{"compound": "amorphous InGaZnO_x (In/Ga/Zn molar ratio 1/4/1)", "system": "Ga atom (bonded to 4 O; 2.25 Å from the defect) at interstitial H (charge +1; as a hydroxyl; nearest metals Ga at 2.2 Å, Zn at 2.4 Å, Ga at 2.7 Å, In at 2.8 Å and In at 2.9 Å)", "method": "LAK on r2SCAN geometries", "remark": "such values missed their lab check; a learned potential made the glass", "⁷¹Ga NMR quadrupolar coupling parameter C_Q [MHz]": 12.6}
{"compound": "ordered Hf0.5Zr0.5O2", "space_group": "Pc, no. 7", "system": "Mg–N defect pair (MgHf–NO), polar orthorhombic phase, Hf and Zr in alternate (001) planes, charge +2, spin 1/2, on the O site with 2 Hf and 1 Zr at a mean 2.11 Å, about C1 symmetry, nucleus: Zr with 7 O at 2.09 to 2.29 Å, 3.02 Å from the atom with the most spin", "method": "DFT-HSE06", "quadrupolar coupling constant of ⁹¹Zr [MHz]": -32.5, "asymmetry parameter η": 0.73, "local spin population from Voronoi analysis [electrons]": 0.011, "s-projected spin magnetization within the atom's PAW sphere [electrons]": 0.004, "p-orbital spin population in the atom's PAW sphere [electrons]": 0.002, "d-projected spin magnetization within the atom's PAW sphere [electrons]": 0.006}
{"compound": "α-cristobalite SiO2(101) with 4.9 single silanols per nm²", "system": "band of the Si-O stretch of OH bonded to Si (mixed with the motion of the slab's own bonds; one mode per cell) at the reacting site before the step O-HfCl3* + H2Se → O-HfCl2(SeH)* + HCl (earlier: HfCl4 binds at O-H and loses Cl as HCl), 1.6 nm² cell", "method": "HSE06-D3(BJ)", "remark": "not checked against measurements", "IR intensity per cell from the dynamic dipole normal to the surface [km/mol]": 10}
{"compound": "atomic Al adsorbed on Al/Rh-terminated RhAl(110) precovered with 15.8 Al per nm²", "system": "1.01 nm² cell", "method": "rev-vdW-DF2", "remark": "the surface itself rearranges", "ΔΦ_ads [eV]": 0.12, "highest harmonic vibrational frequency of the adsorbate [cm⁻¹]": 210}